Simulation summary

Sr2LuFeO6 (Fm-3m, No. 225), (001) biaxial strain, ε = +2% by DFT-PBEsol (remark: not the ground state) -> net moment 0.3 μB/atom
Fe3Co2PdNi6 (Pmm2, No. 25) by WC -> net moment 1.3 μB/atom
Fe7Ni (Cmmm, No. 65), (001) biaxial strain, ε = +1.2% by vdW-DF-C09 -> net moment 2.0 μB/atom
In2Ga2ZnCuO8 (Pm), +1% uniaxial strain along [010] by DFT-PBEsol -> net moment 0.1 μB/atom
Sr2CoO2ClI (I4mm, No. 107) by DFT-r2SCAN -> net moment 0.4 μB/atom
W2Ir3Co3 (Pm, No. 6) by DFT-r2SCAN -> net moment 0.4 μB/atom
Co2PdPtNi5 (P-1, No. 2), P-1 site ordering, fraction of unlike pairs = 0% by HSEsol -> net moment 1.0 μB/atom
Mn4Bi3 (C2/m, No. 12) by DFT-HSE06 -> net moment 2.2 μB/atom
Cs2FeSe2 (Ibam, No. 72) by HISS -> net moment 0.8 μB/atom
Y2VNiO6 (R-3, No. 148) by DFT-r2SCAN (remark: doubtful) -> net moment 0.1 μB/atom
Zr2CrMnCo2 (Cmcm) by DFT-HSE06 (remark: doubtful: the cell isn't fully relaxed) -> net moment 1.4 μB/atom
Cs2FeBrF6 (I4/mmm, No. 139), ferromagnetic by DFT-PBEsol -> net moment 0.5 μB/atom